perovskite SrTiO3 with 4 Ba for Sr in 8 formula units, one quasi-random cell, (001) film at +1% biaxial strain, space group Ama2 by r2SCAN+rVV10 (remark: not checked against measurements; for one orientation of the dopants) -> greatest distance of any O atom from its ideal site 0.07 Å
perovskite-phase SrTiO<sub>3</sub> with 2 gallium substituted for titanium and 1 oxygen vacancy for every 4 formula units, lowest arrangement found, stress-free, space group Amm2 by r2SCAN+rVV10 (remark: not checked against measurements) -> greatest distance of any O atom from its ideal site 0.52 Å
perovskite-phase SrTiO<sub>3</sub> with Ba occupying 3 of the Sr sites in 4 formula units, most stable of the arrangements considered, mechanically free, symmetry Pm by r2SCAN+rVV10 (remark: not checked against measurements; a lower form of the perovskite cell exists) -> greatest distance of any O atom from its ideal site 0.05 Å
rutile TiO<sub>2</sub> codoped with 2 In_Ti and 1 W_Ti per 8 f.u., lowest-energy atomic arrangement found, Imm2 after optimization at zero stress by r2SCAN+rVV10 (remark: not checked against measurements) -> greatest distance of any O atom from its ideal site 0.20 Å